Y3Si2 in P4/mbm, neutral Y vacancy (6-fold site), 30-atom cell, Y-rich | HSE06 (remark: doubtful: it includes the strain energy of another functional's geometry) | energy of formation: 2.83 eV
intermetallic Ni7Sn in Fm-3m | PBEsol | electronic density of states near the Fermi level (within about 0.4 eV): 1.349 states/eV per atom | spin polarisation of the electronic states near the Fermi level: -37.94 % | maximum local spin moment: 0.589 μB
barium iridium oxide BaIrO5 in P-1, (001) facet, 13.2 Å film | HSE06 (remark: doubtful: it includes the strain energy of another functional's geometry) | E_surf: 0.29 J/m²
La2AuCu4Si3 in C222, Ge substituting for Si (5-fold site), 1 in 9 | PBEsol | energy of substitution: 0.02 eV
ordered Fe3Ge0.5Si0.5 in P4/mmm | PBEsol+DMFT | largest lasting magnetic moment of any d shell in the paramagnetic regime: 1.464 μB | maximum short-time (τ = 0) d-shell moment: 2.151 μB
GdSI, substitutional bismuth on the sulfur site (Bi_{S}) in a sheet, 1 in 12 | PBEsol | ionization potential: 5.72 eV
La5NO2Se4 in C2/m | M05 | computed E_gap: 3.27 eV
FeCo2B4 in Immm | PBEsol | net spin moment: 0.23 Bohr magnetons per atom
intermetallic V5Mo2 in C2/m | LDA | electronic density of states near the Fermi level (within about 0.2 eV): 1.196 states/eV per atom
manganese gold oxide MnAuO3 in P2_1/m, (100) facet, 17.8 Å film | r2SCAN+rVV10 (remark: not the ground state; doubtful: it includes the strain energy of another functional's geometry) | E_surf: 1.56 J/m²
copper silver titanium telluride Cu2Ag2TiTe4 in C2 | r2SCAN | absorption edge at α = 10 μm⁻¹: 1.538 eV | reflectance R at λ = 589 nm: 43.59 % | real refractive index (589 nm): 3.601 | imaginary refractive index (589 nm): 2.090 | real refractive index (193 nm): 1.900 | imaginary refractive index (193 nm): 1.891
intermetallic ScPd6Ga2 in C2/m, (100) facet, 7.6 Å film | r2SCAN+D3(BJ) | electronic density of states near the Fermi level (within about 0.2 eV): 0.481 states/eV per atom
Nb3Pd, (010) film, about 9 Å thick ({110} on the underlying cubic axes) | rev-vdW-DF2 | electronic density of states near the Fermi level (within about 0.2 eV): 1.033 states/eV per atom
Y3Cu2Al in P4/mmm | PBEsol | ΔHf: -0.29 eV per atom
sodium iron hydride NaFeH3 in P6_3/mmc | r2SCAN+SOC (remark: doubtful: the cell's symmetry or starting geometry may have kept it from a lower structure) | electronic density of states near the Fermi level (within about 0.4 eV): 0.331 states/eV per atom | maximum local spin moment: 2.165 μB
Zr2In in C2/m, (001) surface, 20.7 Å film | r2SCAN+rVV10 | electronic density of states near the Fermi level (within about 0.2 eV): 0.835 states/eV per atom
intermetallic TaW4Mo in P2_1/m, neutral tungsten vacancy (V_{W}) (next to 3 Mo and 5 W), 24-atom cell, from the pure elements | MACE-MPA-0 (machine-learned potential) | energy of formation: 4.01 eV
Mg2Al2Se3Te2 in P-3m1, neutral tellurium vacancy (V_{Te}), 63-atom cell, from the pure elements | r2SCAN+D3(BJ) | energy of formation: 3.24 eV
magnesium cadmium sulfide MgCd2S3 in P3m1, substitutional nitrogen on the sulfur site (N_{S}) (site 1 of 6), 1 in 18 | r2SCAN (remark: doubtful: the moment doesn't fit the electron count, so bands are partly filled on this k-mesh) | total magnetic moment per cell: 0.749 μB | maximum local spin moment: 0.239 μB
ordered CdS0.6Se0.4 in Cm, substitutional arsenic on the sulfur site (As_{S}) (site 1 of 2), 1 in 9 | LDA (remark: doubtful: it includes the strain energy of another functional's geometry) | energy of substitution: 2.42 eV
titanium gallium carbide Ti3GaC in Cmcm | PBEsol | computed E_gap: 0.00 eV
copper silver bismuth oxide CuAg3Bi2O8 in P-1 | HSE06 (remark: doubtful: it includes the strain energy of another functional's geometry) | formation energy referenced to the I41/a phases of Cu2BiO4 and Ag2BiO4: 18.42 meV/atom
europium dihydride (EuH2) in Pnma, (010) facet, 3.6 Å film | HSE06 | maximum local spin moment: 6.719 μB
PtSTe in P2_1/m | TM (remark: doubtful: it includes the strain energy of another functional's geometry) | ΔHf: -0.33 eV per atom
yttrium iron germanide YFeGe2 in R-3m, (11-20) facet, 6.0 Å film | PBEsol+DMFT (remark: not the ground state) | largest lasting magnetic moment of any d shell in the paramagnetic regime: 1.891 μB | maximum short-time (τ = 0) d-shell moment: 2.341 μB | quasiparticle mass enhancement: 3.180
intermetallic Ir4Co in C2/m, neutral carbon interstitial (C_{i}), 30-atom cell, Co-rich | SevenNet-0 (machine-learned potential) | energy of formation: 1.53 eV
Cu2GeS2Se in Imm2, Mg substituting for Cu, 1 in 10 | r2SCAN+rVV10 | electronic density of states near the Fermi level (within about 0.4 eV): 0.105 states/eV per atom
Na2LaSbTe4 in P2/m | HSE06 | G_VRH: 16.52 GPa | Young's modulus (Voigt–Reuss–Hill average): 41.63 GPa | VRH Poisson's ratio: 0.260 | polycrystalline longitudinal elastic wave velocity vl: 3.162 km s⁻¹ | polycrystalline shear wave velocity: 1.800 km s⁻¹ | θD from the mean sound velocity: 185.2 K
intermetallic BaRh2In9 in P6/mmm, substitutional mercury on the indium site (Hg_{In}) (10-fold site), 1 in 18 | HSE06 | energy of substitution: 0.09 eV
intermetallic V6Mo in R-3, (11-20) facet, 16.7 Å film | SCAN+rVV10 | electronic density of states near the Fermi level (within about 0.2 eV): 1.422 states/eV per atom
Sc3C in R-3m, neutral C vacancy, 36-atom cell, Sc-rich | SevenNet-0 (machine-learned potential) | energy of formation: -0.30 eV
intermetallic Ta2Nb2Mn in I4/mmm | PBEsol | single-crystal elastic constant C33: 321.6 GPa | single-crystal elastic constant C44: 63.21 GPa | VRH Poisson's ratio: 0.348 | polycrystalline longitudinal elastic wave velocity vl: 4.964 km s⁻¹ | polycrystalline shear wave velocity: 2.397 km s⁻¹ | θD from the mean sound velocity: 318.1 K